Computed values

PBEsol run on Cd4HgTe5 in R3m, +3% shear strain between [11-20] and [0001] (remark: without LO-TO splitting) finished: highest optical phonon frequency at Γ = 157 cm-1
r²SCAN+SOC run on AsBr4Fr2I in No. 107 finished: atomic volume = 43.8 Å^3/atom
HSE06 run on In3Al2N5 in Imm2 finished: calculated band gap E_g = 1.80 eV [observed: Al0.40In0.60N (alloy, P63mc): optical gap = 2.3 eV (film, 298 K, apparent gap, high residual carrier concentration, optical transmittance)]
PBEsol run on Hf4O2SZn in No. 187 finished: C33 = 210.0 GPa, C44 = 58.40 GPa, polycrystalline Poisson's ratio ν (Hill average) = 0.345, polycrystalline longitudinal elastic wave velocity v_l = 4.486 km s⁻¹, speed of sound (shear waves, polycrystal) = 2.182 km s⁻¹, Θ_D (elastic) = 299.2 K
SOGGA11-X run on Mg2AsP7 in P1 finished: calculated band gap E_g = 2.61 eV
r²SCAN+D3(BJ) run on Hf2PtTe6 in No. 164 finished: minimum optical phonon frequency ω_min at the Γ point (imaginary modes negative) = 19.28 cm-1
PBEsol run on La3LuO6 in No. 156, uniaxial strain ε = +1.2% along [0001] finished: static ε_r = 25.0
MACE-MPA-0+D3(BJ) (machine-learned potential) run on CdCl2H2O2Zn in No. 156 finished: Hill shear modulus = 14.98 GPa, Young's modulus (Voigt–Reuss–Hill average) = 40.08 GPa, C11 = 92.35 GPa, C12 = 50.99 GPa, C13 = 18.58 GPa, C33 = 46.93 GPa